DFT results

crystal & space group & theory & remark & magnetic moment [μB/atom] \\
\hline
AlAuLa & Pnma, #62 & r2SCAN & - & 0.00 \\
Al$_7$InLa$_8$O$_{24}$ & Pm$\bar{3}$m, #221 & HSE06 & - & 0.00 \\
Mn$_{12}$Ge$_5$ & I4/m, #87 & r2SCAN & - & 0.00 \\
Mo$_4$FeSr$_5$O$_{15}$ & C2/m, #12 & r2SCAN & the magnetic order is undecided & 0.00 \\
CuNiSr$_2$ & P6$_3$/mmc, #194 & r²SCAN+rVV10 & - & 0.00 \\
GaAlP2 & R3m & r²SCAN+rVV10 & - & 0.00 \\
Sm2TmSi2 & P4/mbm & r2SCAN & 4f moments left out; the magnetic order is undecided & 0.09 \\
Cu$_6$CaAs$_2$ & P4/mmm, #123 & r2SCAN & - & 0.00 \\